Compound & Symmetry & System & lab value & Functional & Result \\
\hline
fcc palladium & - & at 7.5 GPa & Pd (Fm-3m) at ambient pressure: plasma energy = 6.5 eV (crystalline, Drude range up to 0.16 eV, damping 0.16 eV, optical) & LDA (VWN) & density of states within about 0.2 eV of the Fermi energy 2.041 states/eV per atom; average Fermi velocity 3.144 10⁵ m/s; directionally averaged bare plasma frequency 7.772 eV; mean ρ$_0$ × λ over crystal directions 3.902 10⁻¹⁶ Ω m² \\
orthorhombic BTO & - & - & BaTiO3 (P4mm): band gap = 3.4 eV & HSE06 & computed VBM–CBM gap 3.82 eV \\
CsTlBr3 & Pm-3m & +1.5% uniaxial strain along [110] & - & PBE & V/N 40.7 Å³/atom \\
Na2Zn2CSe & P4mm & -1.5% uniaxial strain along [110] & - & PBEsol & CBM effective mass 0.11 mₑ \\
TaWS4 & P-6m2 & +3% biaxial strain in the (0001) plane & - & LDA & density of states within about 0.2 eV of the Fermi energy 0.412 states/eV per atom; strain energy 28.27 meV atom⁻¹; direction-averaged in-plane stress σ$_{ip}$ (positive for tension) 8.279 GPa \\
Zr$_3$TiS$_8$ & - & two-dimensional structure, on the lattice of HfZr3S8 & - & HSE06 & computed VBM–CBM gap 1.72 eV \\
La8N4S3Se3 & Pm & -0.75% biaxial strain in the (001) plane & - & PBEsol & harmonic mean of the directional hole effective masses 1.030 mₑ; strain energy 0.937 meV atom⁻¹; direction-averaged in-plane stress σ$_{ip}$ (positive for tension) -0.774 GPa \\
Zr2CSn MAX phase & P63/mmc & -1.5% biaxial strain in the (0001) plane & - & PBEsol & density of states within about 0.2 eV of the Fermi energy 0.393 states/eV per atom; strain energy 5.710 meV atom⁻¹; direction-averaged in-plane stress σ$_{ip}$ (positive for tension) -3.603 GPa \\